{"formula": "carborundum", "sg": "P6_3mc", "case": "primary knock-on silicon atom, 4H polytype, PKA on one of the inequivalent sites with 4 C nearest neighbors, 192-atom supercell at 0 K, recoil along [0.71 0.07 -0.78 1], 22° from the direction to a bonded neighbor, impact parameter 0.7 Å with the C atom 1.8 Å ahead", "xc": "r2SCAN molecular dynamics", "remark": "not checked against measurements", "displacement threshold energy Ed for creating a stable defect of any kind [eV]": 64.5, "threshold displacement energy for Frenkel pair formation (not necessarily involving the struck atom) [eV]": 64.5}
{"formula": "germanium", "sg": "Fd-3m", "case": "primary knock-on germanium atom, primary knock-on atom with 4 bonds to Ge, directed along [-1 0.19 0], 47° from head-on with a bonded neighbor, aimed 1.5 Å wide of the Ge atom 4.5 Å ahead, 144-atom system at 0 K", "xc": "r2SCAN molecular dynamics", "remark": "not checked against measurements", "displacement threshold energy Ed for creating a stable defect of any kind [eV]": 19.7, "threshold displacement energy for Frenkel pair formation (not necessarily involving the struck atom) [eV]": 19.7}
{"formula": "aluminium oxide", "case": "primary knock-on oxygen atom, α-Al2O3 structure type, 4 coordinating Al atoms, supercell of 190 atoms at 0 K, momentum imparted along [-0.23 1 -0.77 0.51], 55° from the vector to a coordinating atom, O atom 2.6 Å ahead lying 0.7 Å off the recoil line", "xc": "r2SCAN molecular dynamics", "remark": "this method missed its lab check in oxides", "displacement threshold energy Ed for creating a stable defect of any kind [eV]": 37.4, "threshold displacement energy for Frenkel pair formation (not necessarily involving the struck atom) [eV]": 37.4}
{"formula": "trisilicon tetranitride", "case": "primary knock-on nitrogen atom, β phase of Si3N4, site on a 3-fold axis coordinated by 3 Si, 182 atoms, T = 0 K, knock-on about 3° from the direction opposite one bonded neighbor, at 58° to a bond vector from the site and 92° to the c-axis, aimed 1.2 Å wide of the N atom 2.5 Å ahead", "xc": "r2SCAN molecular dynamics", "remark": "not checked against measurements", "displacement threshold energy Ed for creating a stable defect of any kind [eV]": 16.4, "threshold displacement energy for Frenkel pair formation (not necessarily involving the struck atom) [eV]": 16.4}
{"formula": "Si2N2O", "case": "recoiling O atom, sinoite structure, axes c < b < a, bonded to 2 Si, 200-atom cell at 0 K, kicked along [-0.25 0.08 -1], 75° from pointing at a bonded neighbour, on a line that passes 0.5 Å from the Si atom 4.8 Å ahead", "xc": "r2SCAN molecular dynamics", "remark": "this method missed its lab check in oxides", "displacement threshold energy Ed for creating a stable defect of any kind [eV]": 10.4, "threshold displacement energy for Frenkel pair formation (not necessarily involving the struck atom) [eV]": 10.4}